Crystal & Space group & Case & Method & Remark & Result \\
\hline
columbite titanium(IV) oxide & - & Cu replacing Ti (CuTi), 25% Cu & MVS & - & net spin moment of the cell 3 μB; largest spin moment on one atom 1.011 μB \\
Ga₄AlP₃As₂ & Cm, #8 & neutral Al antisite on the As site (AlAs) (next to 2 Al and 2 Ga), 30-atom cell & LDA & doubtful & net spin moment of the cell 0.352 μB; largest spin moment on one atom 0.112 μB \\
V2Rh3 & Immm & (010) surface, 5.4 Å film & r2SCAN & doubtful & work function 4.55 eV \\
dichromium carbide & R3̄m, #166 & P replacing C (PC), 25% P & r2SCAN & doubtful & density of states within about 0.4 eV of the Fermi level 0.778 states/eV per atom \\